Simulation summary

We ran r2SCAN meta-GGA on trigonal AcLiO₈S₂ (space group P3̄m1, trigonal) and found that its S–O nearest-neighbor distance is 1.47 Å, its Li–O nearest-neighbor distance is 2.10 Å and its Ac–O nearest-neighbor distance is 2.63 Å.
We ran r2SCAN meta-GGA on monoclinic As₄HfNi₄Ti₂ (space group Pm, monoclinic) and found that its Ni–As nearest-neighbor distance is 2.32 Å, its Ti–As nearest-neighbor distance is 2.50 Å and its Hf–As nearest-neighbor distance is 2.69 Å.
We ran r2SCAN+rVV10 on monoclinic Na₃Se₆UY₂ (space group C2/m, monoclinic) and found that its Y–Se nearest-neighbor distance is 2.87 Å, its U–Se nearest-neighbor distance is 2.94 Å and its Na–Se nearest-neighbor distance is 2.97 Å.
We ran r2SCAN meta-GGA on orthorhombic Co₅Ti₆Zn (space group Immm, orthorhombic) and found that its Ti–Co nearest-neighbor distance is 2.58 Å and its Ti–Zn nearest-neighbor distance is 2.64 Å.
When monoclinic MnNi₂Zn₂ (space group C2/m, monoclinic) is calculated with r2SCAN meta-GGA, the Ni–Zn nearest-neighbor distance is 2.50 Å, the shortest Zn–Zn bond length is 2.50 Å and the Mn–Ni nearest-neighbor distance is 2.52 Å.
We ran r2SCAN meta-GGA on orthorhombic PtU (space group Cmcm, orthorhombic) and found that its U–Pt nearest-neighbor distance is 2.89 Å.
We ran r2SCAN+U+rVV10 on trigonal HfI₆V (space group P3̄1m, trigonal) and found that its Hf–I nearest-neighbor distance is 2.84 Å and its V–I nearest-neighbor distance is 2.84 Å.
We ran r2SCAN+rVV10 on rhombohedral copper indium ditelluride (CuInTe₂) (space group R3m, rhombohedral) and found that its Cu–Te nearest-neighbor distance is 2.57 Å and its In–Te nearest-neighbor distance is 2.73 Å.
We ran r2SCAN meta-GGA on orthorhombic Al₃PtRu₂ (space group Cmmm, orthorhombic) and found that its Ru–Al nearest-neighbor distance is 2.56 Å and its Pt–Al nearest-neighbor distance is 2.59 Å.
When monoclinic Br₆Cl₂In₂Mn (space group C2/m, monoclinic) is calculated with r2SCAN+U+rVV10, the In–Cl nearest-neighbor distance is 2.42 Å, the In–Br nearest-neighbor distance is 2.46 Å and the Mn–Cl nearest-neighbor distance is 2.57 Å.
When Rb2IrBr2Cl4 (space group I4/mmm) is calculated with r2SCAN+rVV10, the Ir–Cl nearest-neighbor distance is 2.34 Å, the Ir–Br nearest-neighbor distance is 2.46 Å and the Rb–Cl nearest-neighbor distance is 3.49 Å.
When rhombohedral Hf₂Ni₉Y (space group R3̄m, rhombohedral) is calculated with r2SCAN meta-GGA, the shortest Ni–Ni bond length is 2.38 Å, the Hf–Ni nearest-neighbor distance is 2.74 Å and the Y–Ni nearest-neighbor distance is 2.79 Å.